DFT results

- orthorhombic RbKC2(0 1 0) surface (space group Pnma), thickness t = 8.6 Å: HSE06 mean distance to the nearest neighbour 2.091 Å, distance between the film's outermost nuclei 5.967 Å, shortest distance between two atoms 1.256 Å
- orthorhombic Ta5Ru6Pt(0 1 0) surface (space group Immm), thickness t = 10.2 Å: PBEsol density of states within about 0.2 eV of the Fermi level 0.607 states/eV per atom
- monoclinic Zr3Pd4Ge2Si2 (space group C2/m), neutral V_{Zr} defect (6-fold site), relative to the pure elements, supercell of 33 atoms: r2SCAN formation energy 2.99 eV
- MAX-phase Mo2GaC, Sb_{Mo} defect, site fraction 1/16: HSEsol density of states within about 0.4 eV of the Fermi level 0.454 states/eV per atom
- orthorhombic Mn2SiGe3 (space group Amm2): r2SCAN (remark: not the ground state; doubtful: the cell isn't fully relaxed) density of states within about 0.4 eV of the Fermi level 0.415 states/eV per atom, spin polarisation near the Fermi level -0.58 %, highest zone-centre vibration of the computed cell 351.6 cm⁻¹, largest spin moment on one atom 1.906 μB, orbital moment of the most magnetic element 0.015 μB, energy of mixing from MnSi2 and MnGe2 in the I4/mmm structure 84.22 meV/atom
- TiVCrMn (space group F-43m), (110) surface, 6.2 Å film: r2SCAN (remark: doubtful) density of states within about 0.2 eV of the Fermi level 1.001 states/eV per atom, spin polarisation near the Fermi level -33.09 %, largest spin moment on one atom 3.044 μB
- rhombohedral MnCr2TiSe6 (space group R3), Zn_{Cr} defect (site 1 of 2), site fraction 1/6: r2SCAN lattice constant a 6.415 Å, lattice constant c 17.50 Å, mean distance from the doped site to its 6 nearest neighbours 2.685 Å, change in volume per atom 0.584 %
- tetragonal Y3Ru2Au (space group P4/mmm): r2SCAN+D3(BJ)+SOC formation energy -0.59 eV per atom
- triclinic KSnH (space group P-1), In_{Sn} defect, site fraction 1/12: LDA (remark: doubtful) net spin moment of the cell 0.001 μB, largest spin moment on one atom 0.000 μB
- tetragonal Mn3Au4(1 1 0) surface (space group I4/mmm), thickness t = 9.3 Å: GAM (remark: not the ground state) work function 4.40 eV
- Mn2CoZn (space group F-43m), (110) surface, 4.0 Å film: r2SCAN (remark: doubtful) density of states within about 0.2 eV of the Fermi level 0.711 states/eV per atom, spin polarisation near the Fermi level -41.00 %
- wurtzite-derived Mg2SbN3(1 0 0) surface, thickness t = 5.1 Å: vdW-DF3-opt2 (remark: doubtful: it includes the strain energy of another functional's geometry) surface energy 1.47 J/m²
- monoclinic Ba3Pd2Zn4 (space group C2/m): PET-OMat-S (machine-learned potential) formation energy -0.41 eV per atom
- orthorhombic Cs2PdBi2(0 1 0) surface (space group Cmcm), thickness t = 15.1 Å: r2SCAN electron affinity 1.68 eV
- cubic ThCoSb (space group F-43m), Pt_{Co} defect, site fraction 1/8: PET-OMat-S (machine-learned potential) substitution energy -1.16 eV
- orthorhombic TaAuZn2 (space group Cmmm): r2SCAN+rVV10 density of states within about 0.4 eV of the Fermi level 0.342 states/eV per atom